DFT results

We ran AM05 on fluorite-type SiO$_{2}$ (No. 225) and found that its energy relative to the rutile structure is 1067 meV/atom.